compound & theory & remark & dielectric constant κ (static) \\
\hline
In–Zn–O glass (34 at.% In, 7.5 at.% Zn and 58.5 at.% O) & r2SCAN meta-GGA & a learned potential made the glass & 15.877 \\
B–Si–P–O glass (14 at.% B, 10.9 at.% Si, 9.2 at.% P and 65.9 at.% O) & r2SCAN meta-GGA & a learned potential made the glass & 3.989 \\
Al–Hf–Si–O glass (29 at.% Al, 5.7 at.% Hf, 3.4 at.% Si and 61.8 at.% O) & r2SCAN meta-GGA & a learned potential made the glass & 10.027 \\
In–Si–O glass (33 at.% In, 5.8 at.% Si and 61.2 at.% O) & r2SCAN meta-GGA & a learned potential made the glass & 13.698 \\
Si–Al–Zr–O–N glass (21 at.% Si, 9.9 at.% Al, 8.7 at.% Zr, 32 at.% O and 28.3 at.% N) & r2SCAN meta-GGA & a learned potential made the glass & 11.221 \\
Si–Ti–B–Ge–O glass (17.7 at.% Si, 8.5 at.% Ti, 4.8 at.% B, 3.1 at.% Ge and 65.9 at.% O) & r2SCAN meta-GGA & a learned potential made the glass & 5.745 \\
GeAsSe glass (atomic ratio Ge:As:Se = 22:44:34) & r2SCAN meta-GGA & a learned potential made the glass & 13.245 \\
Si–La–O–N glass (23.7 at.% Si, 15.2 at.% La, 42.8 at.% O and 18.3 at.% N) & r2SCAN meta-GGA & a learned potential made the glass & 13.836 \\
Ta–Si–Zr–O glass (11.6 at.% Ta, 11 at.% Si, 8.8 at.% Zr and 68.6 at.% O) & r2SCAN meta-GGA & a learned potential made the glass & 11.796 \\
Si–Al–B–O–N glass (29.9 at.% Si, 5.1 at.% Al, 4.3 at.% B, 34 at.% O and 26.7 at.% N) & r2SCAN meta-GGA & a learned potential made the glass & 6.137 \\
Si–B–O glass (21.4 at.% Si, 14.3 at.% B and 64.3 at.% O) & r2SCAN meta-GGA & a learned potential made the glass & 3.634 \\
Si–P–B–Al–O glass (21.2 at.% Si, 6.6 at.% P, 3 at.% B, 2.3 at.% Al and 66.9 at.% O) & r2SCAN meta-GGA & a learned potential made the glass & 4.178 \\
Ti–Nb–O glass (30.3 at.% Ti, 2.6 at.% Nb and 67.1 at.% O) & r2SCAN meta-GGA & a learned potential made the glass & 30.732 \\
amorphous Si54Al23La18B5 oxide & r2SCAN meta-GGA & a learned potential made the glass & 7.633 \\
In–Zn–Ga–Sn–O glass (13.6 at.% In, 12 at.% Zn, 10.3 at.% Ga, 5.4 at.% Sn and 58.7 at.% O) & r2SCAN meta-GGA & a learned potential made the glass & 14.674 \\
amorphous Sn69Ga25In6 oxide & r2SCAN meta-GGA & a learned potential made the glass & 13.572 \\